DFT (PBEsol) predicts that Al4GaInN2 in P-6m2 has a lowest Γ-point phonon frequency excluding acoustic modes (imaginary reported as negative) of 31.49 1/cm.
mTASK gives W2CoAg in Pmm2 (at 2 GPa) a density of states within about 0.2 eV of the Fermi energy of 0.718 states/eV per atom and a mean magnitude of the group velocity on the Fermi surface of 3.596 10⁵ m/s.
DFT (PBEsol) gives Al4NbNi3Ru2 in P4mm a reflectivity at 589 nm of 49.64 %, a refractive index at 589 nm of 2.995, an imaginary part of the refractive index at 589 nm of 2.798, a refractive index at 193 nm of 1.619 and an imaginary part of the refractive index at 193 nm of 2.177.
r2SCAN meta-GGA predicts that Mn2Fe5In in I4/mmm (on the lattice of Mn2Fe5Al) (remark: doubtful) has a compression modulus of 214 GPa.
r²SCAN-L predicts that Cd8S3SeTe4 in C2 (remark: doubtful: it includes the strain energy of another functional's geometry) has a formation energy from the elements of -0.6 eV/atom.
DFT (PBEsol) predicts that Co2Fe4Pd3 in C2/m has a density of states within about 0.2 eV of the Fermi energy of 0.943 states/eV per atom, a spin polarization P close to the Fermi level of -67.31 % and a largest atomic spin magnetic moment of 2.770 μB.
r²SCAN+D3(BJ) gives Mo3S6Te2Ti in P3m1 (+1.6% biaxial strain in the (0001) plane) a unit-cell edge length a of 3.350 Å, a c of 25.00 Å, a ρ of 5.354 g/cm3, an average distance from each atom to its closest neighbor of 2.479 Å, a shortest bond length from Te to its first coordination sphere of 2.709 Å and a maximum distance from Te to its first-shell neighbors of 2.713 Å.
DFT (PBEsol) predicts that Ge12SiSn3 in R3m has a formation energy from the elements of 0.1 eV/atom.
DFT-LDA gives AlCu6GaSr4 in Fmm2 (on the lattice of Sr4Au6AlGa) a density of states within about 0.4 eV of the Fermi energy of 0.582 states/eV per atom.
optB86b-vdW gives MoNbSeTe3 in P3m1 (on the lattice of MoVSeTe3) a net magnetic moment μ of 0.0 μB per atom.
DFT (PBEsol) predicts that Cd2SSe4Zn3 in R3m has a computed direct band gap of 0.748 eV.
HSE12 predicts that AgMgP in P4/nmm has an elastic-constant Debye temperature TD of 353.2 K.